## CuInP2S6-type CuSbP2Se6 monolayer, in a form with the mobile ion in the middle plane, moved towards the other metal, on the polar form's lattice
DFT-PBEsol results
remark: not checked against measurements
energy relative to the polar phase: -23.3 meV per 10-atom cell